Compound; Space group; System; Method; Result
Ba6ZrO8; Fm-3m; -; r²SCAN; "lattice thermal conductivity in its best direction at 300 K by the Boltzmann equation in r2SCAN 1.80 W/(m K); rise in the lattice thermal conductivity in r2SCAN at 300 K with one isotope of each element 0.13 %"
AlSiO3; P-31m; -; r2SCAN+rVV10; lattice thermal conductivity in its best direction at 300 K by the Boltzmann equation in r2SCAN 72.29 W/(m K)
In3AlP4; I-42m; temperature: 300; r2SCAN+rVV10; "lattice thermal conductivity in its best direction at 300 K by the Boltzmann equation in r2SCAN 36.20 W/(m K); mean lattice thermal conductivity with one isotope of each element at 300 K by the Boltzmann equation in r2SCAN 35.36 W/(m K); share of the heat-carrying phonons' scattering that is by four-phonon collisions at 300 K by the Boltzmann equation in r2SCAN 17.9 %; free path beyond which half of the heat is carried at 300 K by the Boltzmann equation in r2SCAN 562.3 nm; lattice thermal conductivity along a at 300 K by the Boltzmann equation in r2SCAN 36.20 W/(m K); lattice thermal conductivity along b at 300 K by the Boltzmann equation in r2SCAN 36.20 W/(m K)"
ZnAlPSe; Pmn21; temperature: 300; r2SCAN+rVV10; "lattice thermal conductivity in its best direction at 300 K by the Boltzmann equation in r2SCAN 18.43 W/(m K); mean lattice thermal conductivity with one isotope of each element at 300 K by the Boltzmann equation in r2SCAN 16.65 W/(m K); share of the heat-carrying phonons' scattering that is by four-phonon collisions at 300 K by the Boltzmann equation in r2SCAN 9.5 %; free path beyond which half of the heat is carried at 300 K by the Boltzmann equation in r2SCAN 206.7 nm; lattice thermal conductivity along a at 300 K by the Boltzmann equation in r2SCAN 18.43 W/(m K); lattice thermal conductivity along b at 300 K by the Boltzmann equation in r2SCAN 13.97 W/(m K)"
HfSnO4; Cmmm; -; r²SCAN; lattice thermal conductivity in its best direction at 300 K by the Boltzmann equation in r2SCAN 46.82 W/(m K)
Ag2MgSnS4; P-42m; -; r²SCAN; lattice thermal conductivity in its best direction at 300 K by the Boltzmann equation in r2SCAN 1.22 W/(m K)
KAuSe2; P4/mbm; -; r²SCAN; lattice thermal conductivity in its best direction at 300 K by the Boltzmann equation in r2SCAN 6.92 W/(m K)
strontium zinc oxide; Pnma; -; r²SCAN; lattice thermal conductivity in its best direction at 300 K by the Boltzmann equation in r2SCAN 6.48 W/(m K)
SbO2F; Cc; -; r²SCAN; lattice thermal conductivity in its best direction at 300 K by the Boltzmann equation in r2SCAN 18.31 W/(m K)
hexagonal cadmium sulfide; -; -; r2SCAN+rVV10; lattice thermal conductivity in its best direction at 300 K by the Boltzmann equation in r2SCAN 11.28 W/(m K)
MgCd3S4; P-43m; -; r²SCAN; lattice thermal conductivity in its best direction at 300 K by the Boltzmann equation in r2SCAN 8.85 W/(m K)
BiIrS; P213; temperature: 300, grain: 20; r2SCAN+rVV10; "lattice thermal conductivity in its best direction at 300 K by the Boltzmann equation in r2SCAN 18.75 W/(m K); mean lattice thermal conductivity with one isotope of each element at 300 K by the Boltzmann equation in r2SCAN 18.88 W/(m K); share of the heat-carrying phonons' scattering that is by four-phonon collisions at 300 K by the Boltzmann equation in r2SCAN 5.2 %; free path beyond which half of the heat is carried at 300 K by the Boltzmann equation in r2SCAN 176.1 nm; lattice thermal conductivity along a at 300 K by the Boltzmann equation in r2SCAN 18.75 W/(m K); lattice thermal conductivity along b at 300 K by the Boltzmann equation in r2SCAN 18.75 W/(m K)"
calcium lanthanum sulfide; I-42d; -; r2SCAN+rVV10; lattice thermal conductivity in its best direction at 300 K by the Boltzmann equation in r2SCAN 2.10 W/(m K)
CuTaO3; R-3c; temperature: 300; r²SCAN; "lattice thermal conductivity in its best direction at 300 K by the Boltzmann equation in r2SCAN 4.72 W/(m K); mean lattice thermal conductivity with one isotope of each element at 300 K by the Boltzmann equation in r2SCAN 4.33 W/(m K); share of the heat-carrying phonons' scattering that is by four-phonon collisions at 300 K by the Boltzmann equation in r2SCAN 20.3 %; free path beyond which half of the heat is carried at 300 K by the Boltzmann equation in r2SCAN 6.1 nm; lattice thermal conductivity along a at 300 K by the Boltzmann equation in r2SCAN 4.12 W/(m K); lattice thermal conductivity along b at 300 K by the Boltzmann equation in r2SCAN 4.12 W/(m K)"
CdGeN2; Pna21; -; r2SCAN+rVV10; lattice thermal conductivity in its best direction at 300 K by the Boltzmann equation in r2SCAN 28.87 W/(m K)
silver zinc tin sulfide; I-42m; -; r2SCAN+rVV10; lattice thermal conductivity in its best direction at 300 K by the Boltzmann equation in r2SCAN 1.41 W/(m K)
Ca3Se2S; Cc; -; r2SCAN+rVV10; lattice thermal conductivity in its best direction at 300 K by the Boltzmann equation in r2SCAN 3.11 W/(m K)
BaCuSiTe3; Pc; -; r²SCAN; lattice thermal conductivity in its best direction at 300 K by the Boltzmann equation in r2SCAN 0.37 W/(m K)
SiTe; Cmc21; temperature: 300; r2SCAN+rVV10; "lattice thermal conductivity in its best direction at 300 K by the Boltzmann equation in r2SCAN 13.91 W/(m K); mean lattice thermal conductivity with one isotope of each element at 300 K by the Boltzmann equation in r2SCAN 9.85 W/(m K); share of the heat-carrying phonons' scattering that is by four-phonon collisions at 300 K by the Boltzmann equation in r2SCAN 9.9 %; free path beyond which half of the heat is carried at 300 K by the Boltzmann equation in r2SCAN 26.4 nm; lattice thermal conductivity along a at 300 K by the Boltzmann equation in r2SCAN 12.73 W/(m K); lattice thermal conductivity along b at 300 K by the Boltzmann equation in r2SCAN 1.46 W/(m K)"
chalcopyrite magnesium germanium arsenide; -; -; r²SCAN; "lattice thermal conductivity in its best direction at 300 K by the Boltzmann equation in r2SCAN 17.08 W/(m K); mean lattice thermal conductivity with one isotope of each element at 300 K by the Boltzmann equation in r2SCAN 16.21 W/(m K); share of the heat-carrying phonons' scattering that is by four-phonon collisions at 300 K by the Boltzmann equation in r2SCAN 9.6 %; free path beyond which half of the heat is carried at 300 K by the Boltzmann equation in r2SCAN 169.4 nm; lattice thermal conductivity along a at 300 K by the Boltzmann equation in r2SCAN 15.24 W/(m K); lattice thermal conductivity along b at 300 K by the Boltzmann equation in r2SCAN 15.24 W/(m K)"
silver(III) oxide; Fdd2; -; r²SCAN; "lattice thermal conductivity in its best direction at 300 K by the Boltzmann equation in r2SCAN 33.54 W/(m K); share of the lattice thermal conductivity in r2SCAN at 300 K that is left in grains of 50 nm 37 %"
CeGaSbO6; P312; -; r²SCAN; lattice thermal conductivity in its best direction at 300 K by the Boltzmann equation in r2SCAN 10.56 W/(m K)
MgCd2Te3; Imm2; temperature: 300; r2SCAN+rVV10; "lattice thermal conductivity in its best direction at 300 K by the Boltzmann equation in r2SCAN 4.61 W/(m K); mean lattice thermal conductivity with one isotope of each element at 300 K by the Boltzmann equation in r2SCAN 4.38 W/(m K); share of the heat-carrying phonons' scattering that is by four-phonon collisions at 300 K by the Boltzmann equation in r2SCAN 26.7 %; free path beyond which half of the heat is carried at 300 K by the Boltzmann equation in r2SCAN 157.4 nm; lattice thermal conductivity along a at 300 K by the Boltzmann equation in r2SCAN 4.03 W/(m K); lattice thermal conductivity along b at 300 K by the Boltzmann equation in r2SCAN 4.61 W/(m K)"
Zn2TaN3; Cmc21; -; r²SCAN; lattice thermal conductivity in its best direction at 300 K by the Boltzmann equation in r2SCAN 25.10 W/(m K)